At the r2SCAN level, ordered Sr2CuO2Br0.5Cl0.5I (No. 38) shows a mean distance from Br to its 5 nearest neighbours of 3.133 Å.